Calculated properties

gallium nitride (GaN), Be_i-B_Ga associate, charge 0, C1 but nearly Cs symmetry, local vibrational mode: the 7th highest of 13, mostly of atoms other than the defect's B and Be, in a phonon gap by r2SCAN meta-GGA → mode kinetic energy fraction on N at 1.52 Å from the defect B atom (higher value of 2 such neighbors) 0.39, fraction of the mode's kinetic energy on an N atom 1.52 Å from the defect's B (smaller fraction of 2 such atoms) 0.37, fraction of the mode's kinetic energy on one N atom 1.43 Å from the defect B atom 0.07